Simulation summary

compound, symmetry, case, theory, remark, surface energy γ [J m⁻²]
AcCuSb2, P4/nmm, (111) surface, r2SCAN+rVV10, perhaps lowered by a distortion, 0.90
Li3Ga2O3(BO3), Cmc21, (010) surface, r2SCAN+rVV10, -, 0.75